Computed values

When P4Br3Cl11 (space group R3) is calculated with r2SCAN+D4, the ΔEf is -0.70 eV atom⁻¹.
We ran r2SCAN on Li2RhAs (space group F-43m) and found that its ΔEf is -0.59 eV atom⁻¹.
When Be11C4N2 (space group P-4m2) is calculated with r2SCAN+rVV10, the net magnetic moment μ is 0.00 Bohr magnetons per atom.
We ran r2SCAN on Ni6Co9Fe2Y2 (space group R-3m) and found that its decomposition energy ΔEd (compound minus competing phases) is 32 meV atom⁻¹ and its N(EF) is 0.78 per eV per atom.
We ran r2SCAN on BiPb2Ba (space group I4/mmm) and found that its ΔEf is -0.52 eV atom⁻¹.
When disodium peroxide (space group Cmce) is calculated with PBE, the ΔEf is -1.05 eV atom⁻¹. Measurements on Na2O2 (P-62m) find a formation enthalpy of -504.6 kJ/mol, or -1.307 eV/atom (298 K).
When disilicon dinitride oxide (space group Pbca) is calculated with PBE, the bulk modulus K is 167 GPa.
We ran r2SCAN+U on NaMn3O4 (space group I-4) and found that its atomic volume is 12.5 Å3/atom.
We ran PBE on TiMo (space group Fd-3m) and found that its ΔEf is -0.07 eV atom⁻¹.
We ran PBEsol on CuCaSrH6 (space group P4/nmm) and found that its net magnetic moment μ is 0.00 Bohr magnetons per atom.
We ran PBE on indium monochloride (space group P6_3/mmc) and found that its mass density is 3.02 g/cm3, its decomposition energy ΔEd (compound minus competing phases) is 57 meV atom⁻¹ and its E_coh per atom is 2.68 eV atom⁻¹. When InCl (P213) is measured, the density is 4.19 g/cm³ (yellow form) and the cohesive energy is 2.95 eV per atom.
We ran r2SCAN on OsF4 (space group Fdd2) and found that its mass density is 6.69 g/cm3, its decomposition energy ΔEd (compound minus competing phases) is 92 meV atom⁻¹ and its E_coh per atom is 4.09 eV atom⁻¹.